Simulation summary

r²SCAN predicts that interstitial H near the interface of SiO2 on Si(001) (0.6 Å into the amorphous SiO2 from interface 1, bonded to 2 Si at charge +1, bonded to 1 Si at charge -1) (remark: one site in one model; a metastable level in HSE06; its rebonding leaves an atom further out short of a bond; its depth differs with its charge; the same calculation in HSE06 missed its lab check) has a +1/0 trap level above the silicon valence band edge of 0.60 eV.